Calculated properties

bare Cu(111), reaction [C2H3O2]* + Hf(NMe2)4 → NMe2* + [C2H3O2]Hf(NMe2)3* (Hf(NMe2)4 = tetrakis(dimethylamido)hafnium) at a full inhibitor layer of acetic acid (bound by AcOH → C2H3O2* + ½ H2; 6.7 per nm²), less one molecule per cell,, 1.48 nm² cell / r2SCAN+rVV10 / transition-state Hf–O distance (reacting atoms): 2.14 Å / transition-state Hf–N distance (reacting atoms): 3.08 Å / transition-state N–Cu distance (reacting atoms): 1.97 Å
N on O's site in amorphous In-Ga oxide (In:Ga = 3:1), at an O site originally bonded to Ga at 1.93 Å, Ga at 1.93 Å, In at 2.13 Å / HSE06 (relaxed in HSE06) (remark: a learned potential made the glass; not checked against measurements, and a related check on crystals missed; one site in one model) / effective correlation energy U: -0.55 eV